First-principles data

Compound & Space group & System & Method & Remark & Result \\
\hline
Cd$_2$MgS$_3$ & P3m1, no. 156 & (0001) plane strained biaxially by -2% & r2SCAN & - & lowest optical-branch frequency at the BZ center (negative for an imaginary mode) 26.69 1/cm; orientationally averaged electronic relative permittivity ε$_r$,∞ 4.812; long-wavelength index of refraction (isotropic average) 2.194 \\
GaInO$_3$ & Cmc2$_1$, no. 36 & +0.75% [100] uniaxial strain & r²SCAN+D3(BJ) & - & lowest optical-branch frequency at the BZ center (negative for an imaginary mode) 74.75 1/cm \\
AuGaSTe & I2$_1$2$_1$2$_1$, no. 24 & - & rev-vdW-DF2 & - & lowest optical-branch frequency at the BZ center (negative for an imaginary mode) -32.79 1/cm \\
Ba2Sc2O5 & P4/mmm & at 3 GPa & HSE06 & - & lowest optical-branch frequency at the BZ center (negative for an imaginary mode) 80.70 1/cm \\
RbSeO4 & P-1 & on the lattice of KSeO4 & PBEsol & - & lowest optical-branch frequency at the BZ center (negative for an imaginary mode) 40.43 1/cm \\
CaCo$_2$SbSi & I4mm, no. 107 & under biaxial strain of +2.4% in the (001) plane, other dimensions fixed & PBEsol & - & lowest optical-branch frequency at the BZ center (negative for an imaginary mode) 134.7 1/cm \\
BaBeO$_4$Si & Cm, no. 8 & - & PBEsol & - & lowest optical-branch frequency at the BZ center (negative for an imaginary mode) 47.08 1/cm; orientationally averaged electronic relative permittivity ε$_r$,∞ 3.027; long-wavelength index of refraction (isotropic average) 1.740 \\
Au$_2$CaMg & P4/mmm, no. 123 & strained +1.2% in shear between [100] and [001] & vdW-DF & - & lowest optical-branch frequency at the BZ center (negative for an imaginary mode) 57.48 1/cm \\
potassium niobate (KNbO$_3$) & P4mm, no. 99 & +2% [001] uniaxial strain & HSE06 & - & lowest optical-branch frequency at the BZ center (negative for an imaginary mode) -68.53 1/cm \\
AlLaNiPt & R3m, no. 160 & - & PET-OMat-S (machine-learned potential) & - & lowest optical-branch frequency at the BZ center (negative for an imaginary mode) 82.58 1/cm \\
Ag$_2$CdSeSiTe$_3$ & Cm, no. 8 & (100) plane strained biaxially by -3.6% & r2SCAN & - & lowest optical-branch frequency at the BZ center (negative for an imaginary mode) 16.06 1/cm \\
AuPd$_2$Zn$_3$ & P4/mmm, no. 123 & - & vdW-DF3-opt1 & - & lowest optical-branch frequency at the BZ center (negative for an imaginary mode) 58.27 1/cm \\
Ge$_2$LuO$_7$Sc & C2, no. 5 & cell parameters taken from LaScGe$_2$O$_7$ & PBEsol & - & lowest optical-branch frequency at the BZ center (negative for an imaginary mode) 73.67 1/cm \\
Sr2AlNbO6 & Fm-3m & +1.5% uniaxial strain along [111] & r2SCAN & - & lowest optical-branch frequency at the BZ center (negative for an imaginary mode) 38.66 1/cm; orientationally averaged electronic relative permittivity ε$_r$,∞ 4.238; long-wavelength index of refraction (isotropic average) 2.059; birefringence Δn (n$_e$ − n$_o$) 0.010 \\
wurtzite CdTe & P63mc & at 2 GPa & Stillinger-Weber (force field) & - & lowest optical-branch frequency at the BZ center (negative for an imaginary mode) 48.11 1/cm \\
C$_3$Ge$_2$Zr & Imm2, no. 44 & - & PET-OMat-S (machine-learned potential) & - & lowest optical-branch frequency at the BZ center (negative for an imaginary mode) 125.4 1/cm; mean phonon thermal conductivity κ$_{ph}$ at a temperature of 300 K 47.30 W/m-K; isotropic average of the lattice thermal conductivity tensor at 300 K in the absence of isotopic disorder 65.53 W/m-K \\
Sr2RhZn & Amm2 & - & PBEsol & - & lowest optical-branch frequency at the BZ center (negative for an imaginary mode) 76.74 1/cm; λ 0.217; mean free path l$_e$ of conduction electrons at 300 K 9.638 nm \\
BiIn$_2$PdSn & P3m1, no. 156 & - & HSE06 & - & lowest optical-branch frequency at the BZ center (negative for an imaginary mode) 51.37 1/cm \\
NaGaO2 & R-3m & - & vdW-DF3-opt2 & doubtful & lowest optical-branch frequency at the BZ center (negative for an imaginary mode) 167.5 1/cm \\
AuHgPd$_2$Sc$_2$ & Amm2, no. 38 & - & r2SCAN & - & lowest optical-branch frequency at the BZ center (negative for an imaginary mode) 38.33 1/cm \\
In$_3$Sb$_2$ & P$\bar{3}$m1, no. 164 & - & MACE-MPA-0 (machine-learned potential) & - & lowest optical-branch frequency at the BZ center (negative for an imaginary mode) 43.17 1/cm \\
Hf$_2$Se$_3$Te & Cm, no. 8 & 2 GPa & r²SCAN+D3(BJ) & - & lowest optical-branch frequency at the BZ center (negative for an imaginary mode) 58.98 1/cm \\
Sn7Se2Te5 & C2/m & +4.5% shear strain between [100] and [010] & PBEsol & - & lowest optical-branch frequency at the BZ center (negative for an imaginary mode) -36.11 1/cm \\
AuPd$_2$Pt & P4/mmm, no. 123 & - & LDA & - & lowest optical-branch frequency at the BZ center (negative for an imaginary mode) 83.52 1/cm \\
Cd2SrBr6 & P-62m & - & PBEsol & - & lowest optical-branch frequency at the BZ center (negative for an imaginary mode) -88.30 1/cm \\
HgMg$_2$O$_5$Zn$_2$ & R3m, no. 160 & - & r2SCAN & - & lowest optical-branch frequency at the BZ center (negative for an imaginary mode) 19.61 1/cm \\
AuCl$_6$Zr & P$\bar{1}$, no. 2 & under biaxial strain of -3% in the (010) plane, other dimensions fixed & rVV10 & - & lowest optical-branch frequency at the BZ center (negative for an imaginary mode) 59.12 1/cm \\
Mo2Ru3Ni & P3m1 & - & r2SCAN & - & lowest optical-branch frequency at the BZ center (negative for an imaginary mode) 62.95 1/cm \\
HgZn4Se3Te2 & Imm2 & - & PBEsol & - & lowest optical-branch frequency at the BZ center (negative for an imaginary mode) 22.71 1/cm; mean phonon thermal conductivity κ$_{ph}$ at a temperature of 300 K 2.531 W/m-K; isotropic average of the lattice thermal conductivity tensor at 300 K in the absence of isotopic disorder 2.581 W/m-K \\
As$_2$O$_2$Se & I4/mmm, no. 139 & - & N12 & - & lowest optical-branch frequency at the BZ center (negative for an imaginary mode) -213.7 1/cm \\
InSbF6 & C2/m & - & SevenNet-l3i5+D3(BJ) (machine-learned potential) & - & lowest optical-branch frequency at the BZ center (negative for an imaginary mode) -46.21 1/cm \\
Al$_5$AsGaP$_5$ & Cm, no. 8 & (001) plane strained biaxially by +1% & PBEsol & - & lowest optical-branch frequency at the BZ center (negative for an imaginary mode) 80.73 1/cm; orientationally averaged electronic relative permittivity ε$_r$,∞ 8.948; long-wavelength index of refraction (isotropic average) 2.991 \\